First-principles data

Formula	System	Theory	Remark	Result
amorphous Si36N22C28H54 (SiCN:H, [H] = 39 at.%)	reaction Si-N + HBr → Si-Br + H-N of one molecule with one Si-N bond, at a representative 1.76 Å Si–N bond, attacked Si coordinated by 1 H, 1 N and 2 C, leaving N by 3 Si at 106° and 117° to the bond	r²SCAN+rVV10	this method missed its lab check on reaction energies; the glass is a bond-switching model	reaction Gibbs energy at 25 °C and 1 bar partial pressure of each gas -0.39 eV; reaction Gibbs energy at 400 °C and 1 bar partial pressure of each gas 0.17 eV; reaction Gibbs energy at 900 °C and 1 bar partial pressure of each gas 0.90 eV
Si22C22O33H66 supercell representing low-k OSG (SiCOH) with one terminal methyl per Si	reaction Si-CH3 + H2 → Si-H + CH4 of one molecule with one Si-CH3 bond, for one 1.86 Å Si–C bond selected for low transition-state energy, attacked Si coordinated by 2 O and 2 C, leaving C by 3 H and 1 Si, at 110°, 111° and 112° to the breaking bond	r²SCAN+rVV10	this method missed its lab check on reaction energies; the glass is a bond-switching model	reaction free energy ΔG (T = 25 °C, p = 1 bar for each gas, byproduct desorbed into the gas) 0.04 eV; reaction free energy ΔG (T = 400 °C, p = 1 bar for each gas, byproduct desorbed into the gas) -0.01 eV; reaction free energy ΔG (T = 900 °C, p = 1 bar for each gas, byproduct desorbed into the gas) -0.01 eV
amorphous silicon oxycarbide with 9% C and no H (modelled as Si42C10O64)	reaction Si-C + H2 → Si-H + H-C of one molecule with one Si-C bond, at one 2.05 Å bond picked for a low transition state, with the attacked Si bonded to 2 O and 2 C, and the leaving C to 4 Si at angles of 100°, 101° and 113° to the bond	r²SCAN+rVV10	this method missed its lab check on reaction energies; the glass is a bond-switching model	reaction Gibbs energy at 25 °C and 1 bar partial pressure of each gas 0.40 eV; reaction Gibbs energy at 400 °C and 1 bar partial pressure of each gas 0.92 eV; reaction Gibbs energy at 900 °C and 1 bar partial pressure of each gas 1.64 eV
glassy AlN	reaction Al-N + NH3 → Al-NH2 + H-N of one molecule with one Al-N bond, one Al–N bond (2.06 Å, chosen for a low saddle-point energy), Al under attack 5-fold coordinated by N, leaving N 4-fold by Al at 99°, 116° and 137° to the bond	r²SCAN+rVV10	this method missed its lab check on reaction energies; a learned potential made the glass; other bonds change too; the search is unsure in glasses with a metal	reaction Gibbs energy at 25 °C and 1 bar partial pressure of each gas 0.91 eV; reaction Gibbs energy at 400 °C and 1 bar partial pressure of each gas 1.58 eV; reaction Gibbs energy at 900 °C and 1 bar partial pressure of each gas 2.44 eV
glassy La2O3	reaction La-O + HF → La-F + H-O of one molecule with one La-O bond, one typical site with d(La–O) = 2.39 Å, CN(attacked La) = 6 O, CN(leaving O) = 4 La, ∠La–O–La = 91°, 99° and 159° to this bond	r²SCAN+rVV10	this method missed its lab check on reaction energies; a learned potential made the glass; other bonds change too; the search is unsure in glasses with a metal; the molecule falls apart with no barrier; the attacked bond doesn't fully break	reaction Gibbs energy at 25 °C and 1 bar partial pressure of each gas -1.06 eV; reaction Gibbs energy at 400 °C and 1 bar partial pressure of each gas -0.53 eV; reaction Gibbs energy at 900 °C and 1 bar partial pressure of each gas 0.16 eV
SiO2 (amorphous, low density)	reaction Si-O + H2O → Si-OH + H-O of one molecule with one Si-O bond, one bond selected for low TS and product energies, r = 1.63 Å, CN(attacked Si) = 4 O, CN(leaving O) = 2 Si, angle at the leaving atom 160°	r²SCAN+rVV10	this method missed its lab check on reaction energies; the glass is a bond-switching model	reaction Gibbs energy at 25 °C and 1 bar partial pressure of each gas -0.07 eV; reaction Gibbs energy at 400 °C and 1 bar partial pressure of each gas 0.53 eV; reaction Gibbs energy at 900 °C and 1 bar partial pressure of each gas 1.29 eV
glassy CaMgSi2O6	reaction Ca-O + H2O → Ca-OH + H-O of one molecule with one Ca-O bond, at one 2.56 Å bond picked as typical, with the attacked Ca bonded to 7 O, and the leaving O to 1 Si, 1 Mg and 2 Ca at angles of 92°, 93° and 96° to the bond	r²SCAN+rVV10	this method missed its lab check on reaction energies; a learned potential made the glass; other bonds change too; the search is unsure in glasses with a metal; the molecule falls apart with no barrier	reaction Gibbs energy at 25 °C and 1 bar partial pressure of each gas 0.77 eV; reaction Gibbs energy at 400 °C and 1 bar partial pressure of each gas 1.42 eV; reaction Gibbs energy at 900 °C and 1 bar partial pressure of each gas 2.26 eV
glassy MgSiO3	reaction Si-O + H2O → Si-OH + H-O of one molecule with one Si-O bond, one site chosen for a low-lying TS, bond length 1.6 Å, attacked Si neighbors: 4 O, leaving O neighbors: 1 Si + 3 Mg, angles to the bond: 116°, 118°, 139°	r²SCAN+rVV10	this method missed its lab check on reaction energies; a learned potential made the glass; other bonds change too; the search is unsure in glasses with a metal; the attacked bond doesn't fully break; counted from a lower form of the glass	reaction Gibbs energy at 25 °C and 1 bar partial pressure of each gas 0.31 eV; reaction Gibbs energy at 400 °C and 1 bar partial pressure of each gas 0.94 eV; reaction Gibbs energy at 900 °C and 1 bar partial pressure of each gas 1.75 eV
amorphous SiOₓ with x = 1.5 (modelled as Si44O66)	reaction Si-Si + H2O → Si-OH + H-Si of one molecule with one Si-Si bond, at one 2.41 Å bond picked for a low transition state, with the attacked Si bonded to 2 O and 2 Si, and the leaving Si to 4 Si at angles of 97°, 118° and 121° to the bond	r²SCAN+rVV10	this method missed its lab check on reaction energies; the glass is a bond-switching model	reaction Gibbs energy at 25 °C and 1 bar partial pressure of each gas 0.14 eV; reaction Gibbs energy at 400 °C and 1 bar partial pressure of each gas 0.77 eV; reaction Gibbs energy at 900 °C and 1 bar partial pressure of each gas 1.57 eV
amorphous carbon-doped silicon oxide (SiCOH) with a methyl/Si molar ratio of two thirds (represented by Si27C18O45H54)	reaction Si-CH3 + HF → Si-F + CH4 of one molecule with one Si-CH3 bond, site selected as typical, Si–C distance 1.84 Å, first shell of 3 O and 1 C for the attacked Si, 3 H and 1 Si for the leaving C, Si–C–neighbor angles 110°, 111°, 111°	r²SCAN+rVV10	this method missed its lab check on reaction energies; the glass is a bond-switching model	reaction free energy ΔG (T = 25 °C, p = 1 bar for each gas, byproduct desorbed into the gas) -1.45 eV; reaction free energy ΔG (T = 400 °C, p = 1 bar for each gas, byproduct desorbed into the gas) -1.41 eV; reaction free energy ΔG (T = 900 °C, p = 1 bar for each gas, byproduct desorbed into the gas) -1.32 eV
borophosphosilicate glass with three B and two P to 14 Si (modelled as Si28B6P4O75)	reaction B-O + NH3 → B-NH2 + H-O of one molecule with one B-O bond, at one 1.37 Å bond picked as typical, with the attacked B bonded to 3 O, and the leaving O to 1 B and 1 Si at an angle of 138° to the bond	r²SCAN+rVV10	this method missed its lab check on reaction energies; the glass is a bond-switching model	reaction Gibbs energy at 25 °C and 1 bar partial pressure of each gas 0.75 eV; reaction Gibbs energy at 400 °C and 1 bar partial pressure of each gas 1.34 eV; reaction Gibbs energy at 900 °C and 1 bar partial pressure of each gas 2.08 eV
amorphous Si46N32C26H28 (SiCN:H, [H] = 21 at.%)	reaction Si-N + NH3 → Si-NH2 + H-N of one molecule with one Si-N bond, at one 1.79 Å bond picked for a low transition state and for a low product, with the attacked Si bonded to 1 H and 3 N, and the leaving N to 3 Si at angles of 89° and 120° to the bond	r²SCAN+rVV10	this method missed its lab check on reaction energies; the glass is a bond-switching model; this glass's gap and easiest reactions may be those of defects; the molecule falls apart with next to no barrier	reaction Gibbs energy at 25 °C and 1 bar partial pressure of each gas -0.63 eV; reaction Gibbs energy at 400 °C and 1 bar partial pressure of each gas -0.02 eV; reaction Gibbs energy at 900 °C and 1 bar partial pressure of each gas 0.74 eV
a-SiO2 with OH:Si = 1:6 (Si36O75H6 cell)	reaction Si-OH + H2O → Si-OH + H2O of one molecule with one Si-OH bond, for cleavage of one typical Si–O bond of length 1.6 Å, Si center bound to 4 O, departing O bound to 1 H and 1 Si, Si–O–H angle 126°	r²SCAN+rVV10	this method missed its lab check on reaction energies; the glass is a bond-switching model; an exchange, so it measures only a rearrangement of the glass	reaction free energy ΔG (T = 25 °C, p = 1 bar for each gas, byproduct desorbed into the gas) 0.00 eV; reaction free energy ΔG (T = 400 °C, p = 1 bar for each gas, byproduct desorbed into the gas) 0.00 eV; reaction free energy ΔG (T = 900 °C, p = 1 bar for each gas, byproduct desorbed into the gas) 0.00 eV
silicon-rich amorphous SiN:H containing 13 at.% hydrogen (modeled as Si52N56H16)	reaction Si-N + H2 → Si-H + H-N of one molecule with one Si-N bond, attack on Si bonded to 4 N, cleaving one typical 1.75 Å bond to N that links 3 Si, at 125° and 127° to that bond	r²SCAN+rVV10	this method missed its lab check on reaction energies; the glass is a bond-switching model	reaction Gibbs energy at 25 °C and 1 bar partial pressure of each gas 1.68 eV; reaction Gibbs energy at 400 °C and 1 bar partial pressure of each gas 2.17 eV; reaction Gibbs energy at 900 °C and 1 bar partial pressure of each gas 2.83 eV
glassy Al3O3N	reaction Al-N + H2O → Al-OH + H-N of one molecule with one Al-N bond, attack at Al bearing 3 O and 1 N, at one 1.87 Å bond selected for a low-energy TS, leaving N attached to 4 Al with its other bonds at 87°, 116° and 129° to this one	r²SCAN+rVV10	this method missed its lab check on reaction energies; a learned potential made the glass; other bonds change too; the search is unsure in glasses with a metal; the attacked bond doesn't fully break	reaction Gibbs energy at 25 °C and 1 bar partial pressure of each gas 0.77 eV; reaction Gibbs energy at 400 °C and 1 bar partial pressure of each gas 1.42 eV; reaction Gibbs energy at 900 °C and 1 bar partial pressure of each gas 2.25 eV
glassy Al2O3	reaction Al-O + HCl → Al-Cl + H-O of one molecule with one Al-O bond, one scissile bond of 1.76 Å chosen for a low-energy product, 4 O around the attacked Al, 3 Al around the leaving O at 97° and 128° to the scissile bond	r²SCAN+rVV10	this method missed its lab check on reaction energies; a learned potential made the glass; other bonds change too; the search is unsure in glasses with a metal; the molecule splits at another bond first; the attacked bond doesn't fully break	reaction Gibbs energy at 25 °C and 1 bar partial pressure of each gas 0.09 eV; reaction Gibbs energy at 400 °C and 1 bar partial pressure of each gas 0.66 eV; reaction Gibbs energy at 900 °C and 1 bar partial pressure of each gas 1.39 eV
glassy TiO2	reaction Ti-O + HF → Ti-F + H-O of one molecule with one Ti-O bond, one bond selected for low E_product, r = 1.79 Å, θ(Ti–O–Ti) = 138°, nearest neighbors of attacked Ti: 5 O, of leaving O: 2 Ti	r²SCAN+rVV10	this method missed its lab check on reaction energies; a learned potential made the glass; other bonds change too; the search is unsure in glasses with a metal; the attacked bond doesn't fully break	reaction Gibbs energy at 25 °C and 1 bar partial pressure of each gas -0.82 eV; reaction Gibbs energy at 400 °C and 1 bar partial pressure of each gas -0.25 eV; reaction Gibbs energy at 900 °C and 1 bar partial pressure of each gas 0.48 eV
F-doped silicon oxide (SiOF) with 7 at.% F (amorphous Si36F8O68 model)	reaction Si-F + HF → Si-F + HF of one molecule with one Si-F bond, F bound to 1 Si is displaced from Si with 1 F and 3 O ligands, at a single representative 1.59 Å bond	r²SCAN+rVV10	this method missed its lab check on reaction energies; the glass is a bond-switching model; an exchange, so it measures only a rearrangement of the glass	reaction free energy ΔG (T = 25 °C, p = 1 bar for each gas, byproduct desorbed into the gas) 0.00 eV; reaction free energy ΔG (T = 400 °C, p = 1 bar for each gas, byproduct desorbed into the gas) 0.00 eV; reaction free energy ΔG (T = 900 °C, p = 1 bar for each gas, byproduct desorbed into the gas) 0.00 eV
glassy SnO2	reaction Sn-O + HF → Sn-F + H-O of one molecule with one Sn-O bond, attack on Sn bonded to 6 O, cleaving one typical 2.25 Å bond to O that links 3 Sn, at 106° and 118° to that bond	r²SCAN+rVV10	this method missed its lab check on reaction energies; a learned potential made the glass; other bonds change too; the search is unsure in glasses with a metal; the molecule splits at another bond first	reaction Gibbs energy at 25 °C and 1 bar partial pressure of each gas 0.99 eV; reaction Gibbs energy at 400 °C and 1 bar partial pressure of each gas 1.59 eV; reaction Gibbs energy at 900 °C and 1 bar partial pressure of each gas 2.37 eV
carbon-bridged OSG (SiCOH) with bridging CH2:O = 1:3 (model Si32C16O48H32)	reaction Si-C + H2O → Si-OH + H-C of one molecule with one Si-C bond, site selected as typical, Si–C distance 1.86 Å, first shell of 3 O and 1 C for the attacked Si, 2 H and 2 Si for the leaving C, Si–C–neighbor angles 106°, 109°, 117°	r²SCAN+rVV10	this method missed its lab check on reaction energies; the glass is a bond-switching model	reaction Gibbs energy at 25 °C and 1 bar partial pressure of each gas 0.20 eV; reaction Gibbs energy at 400 °C and 1 bar partial pressure of each gas 0.79 eV; reaction Gibbs energy at 900 °C and 1 bar partial pressure of each gas 1.53 eV
amorphous SiBCN with 8% H (modelled as Si28B24N54C8H10)	reaction B-C + NH3 → B-NH2 + H-C of one molecule with one B-C bond, at one 1.57 Å bond picked as typical, with the attacked B bonded to 2 N and 1 C, and the leaving C to 2 B and 2 Si at angles of 108°, 113° and 114° to the bond	r²SCAN+rVV10	this method missed its lab check on reaction energies; the glass is a bond-switching model; this glass's gap and easiest reactions may be those of defects	reaction Gibbs energy at 25 °C and 1 bar partial pressure of each gas 0.71 eV; reaction Gibbs energy at 400 °C and 1 bar partial pressure of each gas 1.35 eV; reaction Gibbs energy at 900 °C and 1 bar partial pressure of each gas 2.17 eV
a-SiC:H with 42 at.% H (modeled as Si40C44H60)	reaction Si-C + NH3 → Si-NH2 + H-C of one molecule with one Si-C bond, attack at Si bearing 1 H and 3 C, at one 1.92 Å bond selected for a low-energy TS, leaving C attached to 4 Si with its other bonds at 82°, 110° and 130° to this one	r²SCAN+rVV10	this method missed its lab check on reaction energies; the glass is a bond-switching model; the molecule falls apart with no barrier	reaction Gibbs energy at 25 °C and 1 bar partial pressure of each gas 0.06 eV; reaction Gibbs energy at 400 °C and 1 bar partial pressure of each gas 0.67 eV; reaction Gibbs energy at 900 °C and 1 bar partial pressure of each gas 1.44 eV
H12Si108 model of a-Si:H with 10% H	reaction Si-Si + NH3 → Si-NH2 + H-Si of one molecule with one Si-Si bond, at one 2.48 Å bond picked for a low transition state, with the attacked Si bonded to 1 H and 3 Si, and the leaving Si to 4 Si at angles of 101°, 118° and 126° to the bond	r²SCAN+rVV10	this method missed its lab check on reaction energies; a learned potential made the glass; some cells of the glass have a lower form	reaction Gibbs energy at 25 °C and 1 bar partial pressure of each gas -0.20 eV; reaction Gibbs energy at 400 °C and 1 bar partial pressure of each gas 0.36 eV; reaction Gibbs energy at 900 °C and 1 bar partial pressure of each gas 1.04 eV
hydrogenated amorphous silicon nitride (a-SiN:H, 20 at.% H, Si44N62H26 supercell)	reaction Si-H + HBr → Si-Br + H2 of one molecule with one Si-H bond, attack at Si with bonds of 1.48 Å to H and 1.72, 1.73 and 1.75 Å to N, leaving H attached to 1 Si, at one 1.48 Å bond selected for a low-energy TS	r²SCAN+rVV10	this method missed its lab check on reaction energies; the glass is a bond-switching model	reaction free energy ΔG (T = 25 °C, p = 1 bar for each gas, byproduct desorbed into the gas) -0.78 eV; reaction free energy ΔG (T = 400 °C, p = 1 bar for each gas, byproduct desorbed into the gas) -0.68 eV; reaction free energy ΔG (T = 900 °C, p = 1 bar for each gas, byproduct desorbed into the gas) -0.57 eV
glassy ZrO2	reaction Zr-O + NH3 → Zr-NH2 + H-O of one molecule with one Zr-O bond, attack on Zr bonded to 7 O, cleaving one typical 2.02 Å bond to O that links 3 Zr, at 107° and 145° to that bond	r²SCAN+rVV10	this method missed its lab check on reaction energies; a learned potential made the glass; other bonds change too; the search is unsure in glasses with a metal; the attacked bond doesn't fully break	reaction Gibbs energy at 25 °C and 1 bar partial pressure of each gas 2.34 eV; reaction Gibbs energy at 400 °C and 1 bar partial pressure of each gas 3.02 eV; reaction Gibbs energy at 900 °C and 1 bar partial pressure of each gas 3.89 eV
hydrogenated amorphous carbon (a-C:H) with 36% H (modelled as C96H54)	reaction C=C + HF → C(F)-CH of one molecule with one C=C bond, at one 1.32 Å bond picked as typical, with the attacked C bonded to 3 C, and the double bond's other C to 3 C at angles of 116° and 126° to the bond	r²SCAN+rVV10	this method missed its lab check on reaction energies; the glass is a bond-switching model	reaction Gibbs energy at 25 °C and 1 bar partial pressure of each gas 1.08 eV; reaction Gibbs energy at 400 °C and 1 bar partial pressure of each gas 1.71 eV; reaction Gibbs energy at 900 °C and 1 bar partial pressure of each gas 2.54 eV
glassy Na2Si2O5	reaction Na-O + H2O → Na-OH + H-O of one molecule with one Na-O bond, at one typical 2.23 Å bond of the attacked NaO5 unit, leaving-group O attached to 1 Si and 3 Na, its other bonds at 97°, 97° and 134° to this one	r²SCAN+rVV10	this method missed its lab check on reaction energies; a learned potential made the glass; other bonds change too; the search is unsure in glasses with a metal; the attacked bond doesn't fully break	reaction Gibbs energy at 25 °C and 1 bar partial pressure of each gas 0.87 eV; reaction Gibbs energy at 400 °C and 1 bar partial pressure of each gas 1.45 eV; reaction Gibbs energy at 900 °C and 1 bar partial pressure of each gas 2.16 eV
glassy Ta2O5	reaction Ta-O + HF → Ta-F + H-O of one molecule with one Ta-O bond, one bond selected for low E_product, r = 1.89 Å, θ(Ta–O–Ta) = 151°, nearest neighbors of attacked Ta: 6 O, of leaving O: 2 Ta	r²SCAN+rVV10	this method missed its lab check on reaction energies; a learned potential made the glass; other bonds change too; the search is unsure in glasses with a metal; the molecule splits at another bond first; the attacked bond doesn't fully break	reaction Gibbs energy at 25 °C and 1 bar partial pressure of each gas -0.88 eV; reaction Gibbs energy at 400 °C and 1 bar partial pressure of each gas -0.29 eV; reaction Gibbs energy at 900 °C and 1 bar partial pressure of each gas 0.49 eV
glassy Ga2O3	reaction Ga-O + H2O → Ga-OH + H-O of one molecule with one Ga-O bond, one bond selected for low E_product, r = 1.79 Å, θ(Ga–O–Ga) = 103°, nearest neighbors of attacked Ga: 4 O, of leaving O: 2 Ga	r²SCAN+rVV10	this method missed its lab check on reaction energies; a learned potential made the glass; other bonds change too; the search is unsure in glasses with a metal; the attacked bond doesn't fully break	reaction Gibbs energy at 25 °C and 1 bar partial pressure of each gas -0.79 eV; reaction Gibbs energy at 400 °C and 1 bar partial pressure of each gas -0.17 eV; reaction Gibbs energy at 900 °C and 1 bar partial pressure of each gas 0.60 eV
organosilicate glass (SiCOH) with one methyl group to three Si (modelled as Si30C10O55H30)	reaction Si-CH3 + H2 → Si-H + CH4 of one molecule with one Si-CH3 bond, at one 1.83 Å bond picked for a low product, with the attacked Si bonded to 3 O and 1 C, and the leaving C to 3 H and 1 Si at angles of 110°, 111° and 112° to the bond	r²SCAN+rVV10	this method missed its lab check on reaction energies; the glass is a bond-switching model	reaction free energy ΔG (T = 25 °C, p = 1 bar for each gas, byproduct desorbed into the gas) -0.06 eV; reaction free energy ΔG (T = 400 °C, p = 1 bar for each gas, byproduct desorbed into the gas) -0.10 eV; reaction free energy ΔG (T = 900 °C, p = 1 bar for each gas, byproduct desorbed into the gas) -0.10 eV
glassy Si2N2O	reaction Si-O + HCl → Si-Cl + H-O of one molecule with one Si-O bond, one bond selected for low TS and product energies, r = 1.63 Å, CN(attacked Si) = 3 O + 1 N, CN(leaving O) = 2 Si, angle at the leaving atom 120°	r²SCAN+rVV10	this method missed its lab check on reaction energies; a learned potential made the glass; the attacked bond doesn't fully break	reaction Gibbs energy at 25 °C and 1 bar partial pressure of each gas 0.27 eV; reaction Gibbs energy at 400 °C and 1 bar partial pressure of each gas 0.88 eV; reaction Gibbs energy at 900 °C and 1 bar partial pressure of each gas 1.66 eV
amorphous SrTiO3	reaction Sr-O + H2O → Sr-OH + H-O of one molecule with one Sr-O bond, at one 2.59 Å bond picked as typical, with the attacked Sr bonded to 7 O, and the leaving O to 1 Ti and 3 Sr at angles of 106°, 110° and 118° to the bond	r²SCAN+rVV10	this method missed its lab check on reaction energies; a learned potential made the glass; other bonds change too; the search is unsure in glasses with a metal; the attacked bond doesn't fully break	reaction Gibbs energy at 25 °C and 1 bar partial pressure of each gas 0.54 eV; reaction Gibbs energy at 400 °C and 1 bar partial pressure of each gas 1.17 eV; reaction Gibbs energy at 900 °C and 1 bar partial pressure of each gas 1.98 eV